crystal & space group & system & theory & remark & magnetization M [Bohr magnetons per atom] \\
\hline
Co$_2$Fe$_2$Mn$_2$PdPt & R3m & - & r2SCAN+rVV10 & - & 2.22 \\
CrS$_2$SiTe & - & 2D sheet & PBE & not the ground state & 0.60 \\
rutile molybdenum(IV) oxide & P4$_2$/mnm & (001)-oriented surface, 4.7 Å film & RPBE & doubtful: the cells may differ in a second way, such as a distortion that only some of them made, so their differences needn't come from the stated change & 0.01 \\
O$_4$TaTi & Cmmm & (010)-oriented surface, 6.8 Å film & PBE & - & 0.16 \\
cubic GaMo$_4$S$_8$ & - & (001)-oriented surface, 4.8 Å film & AM05 & - & 0.00 \\
Mn$_2$SnTi & Ama2 & (100)-oriented surface, 6.6 Å film & PW91 & doubtful & 0.87 \\
vanadyl molybdate & P4/n & 2D sheet, 1 layer & vdW-DF-cx & - & 0.14 \\
Co$_3$Ni$_2$Y & Cmmm & - & PBE & - & 0.80 \\
CoNi$_2$ & P$\bar{3}$m1 & (0001)-oriented surface, 6.0 Å film & vdW-DF & - & 1.06 \\
Al$_3$FeNi$_3$Zn & P4mm & (110)-oriented surface, 10.3 Å film & PBE & - & 0.12 \\
FeNi$_2$Pt & P$\bar{6}$m2 & - & PBE & - & 1.06 \\
NiZn & - & (110)-oriented slab, about 12 Å thick, with Mn for the outermost Zn & LDA & - & 0.74 \\